First-principles data

AlEt3 adsorbed on amorphous SiO2 with 4.1 Si-CH3 per nm², not dissociated, surface concentration 0.69E14 cm-2 by RPBE-D3//r2SCAN+rVV10 (remark: not checked against measurements; one small patch, and a learned potential made the glass; counts from the monomer, though the vapour can be largely dimers; at best metastable, as a reacted form is lower in r2SCAN+rVV10) -> adsorption energy, negative when adsorption is favourable -0.86 eV
interstitial H near the interface of monoclinic HfO2(001) on amorphous SiO2, 1.6 Å into the amorphous SiO2 from interface 1, bonded to 1 O at charge +1, bonded to 1 Si at charge -1, Fermi level at the VBM of monoclinic HfO2, against H2 molecules by r2SCAN (remark: one site in one model; includes a wider rearrangement of the stack; not checked against measurements) -> formation energy (q = -1) 3.74 eV
Nb (Im-3m), H trapped at a vacancy by r2SCAN (remark: not checked against measurements) -> common logarithm of the vacancy content per matrix atom that puts half of the H in H–vacancy complexes at 100 °C -5.6, common logarithm of the vacancy content per matrix atom that puts half of the H in H–vacancy complexes at 400 °C -3.3, common logarithm of the vacancy content per matrix atom that puts half of the H in H–vacancy complexes at 800 °C -2.3
H2O on the Co(0001) surface covered by one monolayer of H occupying fcc threefold hollows, not dissociated, surface concentration 1.19E14 cm-2 by r2SCAN+rVV10 -> adsorbate net charge from Bader analysis 0.00 e, adsorbate-induced work function change 0.06 eV, modulus of the adsorbate's Hirshfeld-projected spin magnetic moment 0.00 μ_B
silicon–hydrogen bond cleavage by the HF2⁻ ion in water for silicon modeled as a SiH(SiH3)2-H cluster, 1 M etchant, 6 more waters treated explicitly, associative channel by ωB97M-V/SMD//B3LYP-D4 (remark: this method missed its lab check) -> Gibbs free energy of the reactant complex relative to the separated reactants at 25 °C 32.3 kJ mol⁻¹, ΔG‡(TS1) vs. separated reactants (Si–F formation, 25 °C) 83.7 kJ mol⁻¹, free energy of the adduct intermediate relative to the isolated reactants at 25 °C 71.7 kJ mol⁻¹, G(TS2) − G(separated reactants) for the Si–H bond-breaking and H-transfer step at 25 °C 84.9 kJ mol⁻¹, Gibbs energy ΔG of the post-reactive complex relative to the reactants at infinite separation (25 °C) -36.8 kJ mol⁻¹
the reaction IrCp(CO)2* → Ir(CO)2* + (Cp)* on Al/Ir-terminated IrAl(110) by rev-vdW-DF2 (remark: DFT didn't follow the whole path) -> transition-state Ir–C bond length for the bond being broken 2.75 angstrom, imaginary frequency of the transition state (magnitude, rigid slab) 45 cm-1, net Bader charge of the adsorbate at the transition state -1.62 e, ZPE(TS) − ZPE(reactant state) -0.11 eV
bulk GaAs (F-43m) in which 3.12% of the gallium sites are occupied by beryllium (impurity density 6.9×10²⁰ cm⁻³), periodically repeated neutral dopants, lattice constants fixed at the undoped r2SCAN values, no SOC by HSE06 on r2SCAN geometries (remark: this method missed its lab check) -> calculated ΔEg on doping (host-like band edges) 0.002 eV
bare TiN(100) surface, ordered monolayer of the carboxylic acid C7H6O2 (R-COOH → RCOO* + ½ H2, R = phenyl), 3.2 molecules/nm², 2 per cell by optB88-vdW on rev-vdW-DF2 geometries (remark: not checked against measurements) -> per-molecule reaction energy ΔEr (from the uncoated surface and gaseous reactant, ΔEr < 0 favorable) -2.77 eV